{"formula": "zirconium gallium carbide (Zr5Ga2C3)", "sg": "R-3m", "xc": "r2SCAN", "remark": "without LO-TO splitting", "highest-frequency Γ mode without LO–TO splitting [cm^-1]": 594}
{"formula": "AlSr2GeP", "sg": "P21/m", "xc": "r2SCAN+rVV10", "remark": "without LO-TO splitting", "highest-frequency Γ mode without LO–TO splitting [cm^-1]": 473}
{"formula": "β-AlCaNaF6", "xc": "r2SCAN", "remark": "without LO-TO splitting", "highest-frequency Γ mode without LO–TO splitting [cm^-1]": 635}
{"formula": "SrAuIn intermetallic", "sg": "Pnma", "xc": "r2SCAN", "remark": "without LO-TO splitting", "highest-frequency Γ mode without LO–TO splitting [cm^-1]": 145}
{"formula": "LaBa2SbO6", "sg": "C2/m", "xc": "r2SCAN", "remark": "without LO-TO splitting", "highest-frequency Γ mode without LO–TO splitting [cm^-1]": 721}
{"formula": "Sm2MnTiO6", "sg": "P21/c", "xc": "r2SCAN+U", "remark": "without LO-TO splitting", "highest-frequency Γ mode without LO–TO splitting [cm^-1]": 670}
{"formula": "Ba2InTiS5", "sg": "Cmc21", "xc": "r2SCAN+rVV10", "remark": "without LO-TO splitting", "highest-frequency Γ mode without LO–TO splitting [cm^-1]": 368}
{"formula": "indium aluminum vanadium oxide (In2AlVO6)", "sg": "R3", "xc": "r2SCAN+U", "remark": "without LO-TO splitting", "highest-frequency Γ mode without LO–TO splitting [cm^-1]": 679}
{"formula": "Al4Mg2Si5O18", "sg": "Cccm", "xc": "r2SCAN", "remark": "without LO-TO splitting", "highest-frequency Γ mode without LO–TO splitting [cm^-1]": 1200}
{"formula": "SrGa2Te4", "sg": "Cccm", "xc": "r2SCAN+rVV10", "remark": "without LO-TO splitting", "highest-frequency Γ mode without LO–TO splitting [cm^-1]": 240}
{"formula": "thallium manganese zirconium fluoride (TlMnZrF7)", "sg": "Cmcm", "xc": "r2SCAN+U", "remark": "without LO-TO splitting", "highest-frequency Γ mode without LO–TO splitting [cm^-1]": 584}
{"formula": "LiNiPO4", "sg": "Cmcm", "xc": "r2SCAN+U", "remark": "without LO-TO splitting", "highest-frequency Γ mode without LO–TO splitting [cm^-1]": 1147}
{"formula": "Tl3CO3F", "sg": "P63/m", "xc": "r2SCAN", "remark": "has imaginary modes; without LO-TO splitting", "highest-frequency Γ mode without LO–TO splitting [cm^-1]": 1378}
{"formula": "Tl2MoO4 (thallium molybdate)", "sg": "C2", "xc": "r2SCAN", "remark": "without LO-TO splitting", "highest-frequency Γ mode without LO–TO splitting [cm^-1]": 897}
{"formula": "rubidium bismuth telluride (RbBiTe2)", "sg": "R-3m", "xc": "r2SCAN+rVV10", "remark": "without LO-TO splitting", "highest-frequency Γ mode without LO–TO splitting [cm^-1]": 131}
{"formula": "lanthanum zinc tin oxide (La2ZnSnO6)", "sg": "R-3", "xc": "r2SCAN", "remark": "has imaginary modes; without LO-TO splitting", "highest-frequency Γ mode without LO–TO splitting [cm^-1]": 668}
{"formula": "inverse spinel cobalt gallate", "sg": "Imma", "xc": "r2SCAN+U", "remark": "without LO-TO splitting", "highest-frequency Γ mode without LO–TO splitting [cm^-1]": 714}
{"formula": "CuZnF5", "sg": "C2/c", "xc": "r2SCAN", "remark": "has imaginary modes; without LO-TO splitting", "highest-frequency Γ mode without LO–TO splitting [cm^-1]": 593}
{"formula": "ZnAu2F8", "sg": "P21/c", "xc": "r2SCAN", "remark": "without LO-TO splitting", "highest-frequency Γ mode without LO–TO splitting [cm^-1]": 647}
{"formula": "zinc indium aluminum selenide (Zn3InAlSe6)", "sg": "R3", "xc": "r2SCAN+rVV10", "remark": "without LO-TO splitting", "highest-frequency Γ mode without LO–TO splitting [cm^-1]": 363}
{"formula": "YSeO3F", "sg": "P21/c", "xc": "r2SCAN", "remark": "without LO-TO splitting", "highest-frequency Γ mode without LO–TO splitting [cm^-1]": 839}
{"formula": "LiGdSe2", "sg": "R-3m", "xc": "r2SCAN", "remark": "without LO-TO splitting", "highest-frequency Γ mode without LO–TO splitting [cm^-1]": 245}
{"formula": "strontium calcium germanide (Sr3CaGe2)", "sg": "Ibam", "xc": "r2SCAN", "remark": "without LO-TO splitting", "highest-frequency Γ mode without LO–TO splitting [cm^-1]": 230}
{"formula": "thallium iron sulfide (TlFeS2)", "sg": "C2/m", "xc": "r2SCAN", "remark": "without LO-TO splitting", "highest-frequency Γ mode without LO–TO splitting [cm^-1]": 387}
{"formula": "Ba2InSbSe5", "sg": "Cmc21", "xc": "r2SCAN+rVV10", "remark": "has imaginary modes; without LO-TO splitting", "highest-frequency Γ mode without LO–TO splitting [cm^-1]": 236}
{"formula": "PtF4 (platinum tetrafluoride)", "sg": "P2/c", "xc": "r2SCAN+rVV10", "remark": "without LO-TO splitting", "highest-frequency Γ mode without LO–TO splitting [cm^-1]": 673}
{"formula": "TiNbO4", "sg": "I41md", "xc": "r2SCAN+U", "remark": "has imaginary modes; without LO-TO splitting", "highest-frequency Γ mode without LO–TO splitting [cm^-1]": 817}
{"formula": "calcium titanium tungsten oxide (CaTi2WO8)", "sg": "C2/m", "xc": "r2SCAN", "remark": "without LO-TO splitting", "highest-frequency Γ mode without LO–TO splitting [cm^-1]": 909}
{"formula": "WNa2Te4O12", "sg": "C2/c", "xc": "r2SCAN", "remark": "without LO-TO splitting", "highest-frequency Γ mode without LO–TO splitting [cm^-1]": 919}
{"formula": "calcium iridium oxide (Ca3IrO6)", "sg": "R-3", "xc": "r2SCAN", "remark": "without LO-TO splitting", "highest-frequency Γ mode without LO–TO splitting [cm^-1]": 729}
{"formula": "SnFeLaCaO6", "sg": "Pc", "xc": "r2SCAN+U", "remark": "without LO-TO splitting", "highest-frequency Γ mode without LO–TO splitting [cm^-1]": 693}
{"formula": "bismuth copper molybdenum oxide (BiCuMo2O8)", "sg": "P1", "xc": "r2SCAN", "remark": "without LO-TO splitting", "highest-frequency Γ mode without LO–TO splitting [cm^-1]": 856}